CdZr(BO3)2 (R-3); r2SCAN+rVV10; enthalpy of formation: -2.7 eV atom⁻¹
O7SSi4 (R3m, No. 160); r2SCAN+rVV10; mass per unit volume: 1.56 g/cm^3; decomposition energy (negative if stable): 68 meV per atom; cohesion energy: 6.22 eV atom⁻¹
Pd3Ti2 (Cmcm, No. 63); r2SCAN; spectral width of the hyperbolic region: 0.00 eV; C* value in CIELAB colour space: 3; CIE 1976 lightness (L*): 75; a*: -3; b* color value (+ yellow, − blue): 1; minimum principal-axis plasma energy ħω_p,min: 2.70 eV
C15 Al2Y; r2SCAN; r2SCAN resistivity of a square wire of width 8 nm at 300 K: 51.9 μΩ cm
LaCoNiAl5 (Imm2); r2SCAN; ρ(300 K): 17 μΩ cm
monoclinic wolframite NbO4Sc; PBEsol, of the electrons alone, at long wavelengths; refractive index: 2.339; optical birefringence: 0.131
NbOBr2 (C2); r2SCAN+D4; enthalpy of formation: -1.8 eV atom⁻¹
Ba3Ge3Ra2 (I4cm, No. 108); r2SCAN; mass per unit volume: 5.67 g/cm^3; cohesion energy: 3.16 eV atom⁻¹; N(EF): 0.28 per eV per atom